nickel monoaluminide (NiAl) (Pm-3m, No. 221), Ru-O pair (Ru on Ni's site and O off-centre on a vacant Ni site), CsCl prototype, 108-site cell, d_pair = 3.37 Å, d_sites = 4.05 Å, 3 host atoms neighboring both defects, O adjacent to 4 Al + 1 Ni; r²SCAN; minimum O-Al distance 1.95 Å; O off-site displacement 1.15 Å
interstitial O at the Σ3 (112)[1-10] symmetric tilt grain boundary in L12 Al3Sc, with 1.22 solute atoms per square nanometre; r²SCAN; minimum O-Al distance 1.82 Å; minimum O-Sc distance 2.08 Å; Bader charge of the O solute -1.75 e; increase in normal expansion over the pure, solute-free grain boundary 0.12 Å